Compound & Space group & Theory & Total magnetic moment per atom [Bohr magnetons per atom] \\
\hline
KAuS & Pnma & r2SCAN+rVV10 & 0.00 \\
Sc$_4$BS$_3$ & I4/mmm & DFT (r2SCAN) & 0.00 \\